Formula; System; Functional; Remark; Calculated mean energy of the majority-spin Tl p level in the gap (above the valence band edge) [eV]; Calculated bottom of the majority-spin Tl p level in the gap (above the valence band edge) [eV]; Calculated top of the majority-spin Tl p level in the gap (above the valence band edge) [eV]; Filling of the majority-spin Tl p level in the gap [%]; Share on Tl of the majority-spin Tl p level in the gap [%]
cubic SiC (3C, F-43m) with 3.12% of the carbon atoms replaced by thallium (1.5×10²¹ cm⁻³); periodic array of neutral dopants, at the undoped r2SCAN lattice, no spin-orbit coupling; TASK on r2SCAN geometries; not checked against measurements; 1.70; 1.31; 2.01; 100; 31